DFT results

| Compound | Method | Remark | Result |
|---|---|---|---|
| Nb(110) on NbC(110) (rock salt structure) | r²SCAN+rVV10 | this method failed its lab check | interfacial work of separation 4.95 J m-2; work of adhesion (capped at twice the metal surface energy) 4.95 J m-2; contact angle θ 5 degrees |
| amorphous B0.8Ti0.2O1.37N0.15 on Si | r²SCAN with hybrid band edges | a learned potential made the glass; this method failed its lab check | CBO (insulator − the semiconductor) 1.487 eV; VBO (semiconductor − the insulator) 4.179 eV |